Simulation summary

PBEsol gives Ni3Fe [I4/mmm] a unit cell dimension a of 3.484 angstrom, a lattice parameter c of 6.970 angstrom, a mass density of 9.101 g cm⁻³, a mean NN distance of 2.464 angstrom, a minimum distance from Ni to its nearest neighbors of 2.464 angstrom and a maximum first-shell bond length around nickel of 2.464 angstrom.

PBE predicts that Rb5NaSe3 [P-62m] has a formation enthalpy of -0.93 eV atom⁻¹.

PET-OMat-S (machine-learned potential) predicts that Cd2MgS3 [P3m1] ((0001) in-plane biaxial strain of +3.6%, no out-of-plane cell relaxation) has a strain energy of 23.38 meV atom⁻¹ and a direction-averaged in-plane stress σ_ip (positive for tension) of 3.843 GPa.

LDA predicts that AlGaAs2 [P-4m2] (keeping the AlGaP2 lattice) has an electron effective mass of 0.36 m_e.